Simulation summary

## GeBi2Te4 (R-3m), Mg substituting for Bi, 1 in 8
r2SCAN+rVV10 results
substitution energy: -0.9 eV

## SmScGe (100) surface (I4/mmm, tetragonal), 4.3 Å film
MACE-MPA-0 (machine-learned potential) results
surface energy: 1.0 J/m2